Calculated properties

- Mo2ReSi6 (I4/mmm): r²SCAN net magnetic moment 0.00 μB per atom
- K3BrCl2 (I4/mmm): r2SCAN+rVV10 net magnetic moment 0.00 μB per atom
- CsPdSi (C2/m): r²SCAN net magnetic moment 0.05 μB per atom
- LaInS3 (Pnma): r²SCAN net magnetic moment 0.00 μB per atom
- LaOBr (P4/nmm): r2SCAN+D4 net magnetic moment 0.00 μB per atom
- Na3Sc(BO3)2 (P2_1/c): r²SCAN net magnetic moment 0.00 μB per atom
- ScAlAs2 (P3m1): HSE06+D3 net magnetic moment 0.00 μB per atom
- Na2MgAlF7 (Imma): r²SCAN net magnetic moment 0.00 μB per atom
- Eu2NiRhI (P-6m2): r2SCAN+rVV10 (remark: the magnetic order is undecided) net magnetic moment 2.76 μB per atom
- Hf3Ru2Au4 (I4/mmm): r²SCAN net magnetic moment 0.04 μB per atom
- Cs3TlV2O6F2 (P2_1/m): r²SCAN net magnetic moment 0.00 μB per atom
- beta-Pb3(PO4)2 (R-3m): r²SCAN net magnetic moment 0.00 μB per atom